| formula | symmetry | system | functional | result |
|---|---|---|---|---|
| Ag2BiGaSe4 | P1, triclinic | ordered P1 structure | PBEsol | ΔE_f -0.3 eV per atom |
| Ta4Mo3 | C2/m, monoclinic | +1% biaxial strain parallel to (001) | WC | electronic density of states near the Fermi level (within about 0.2 eV) 0.703 states/eV per atom |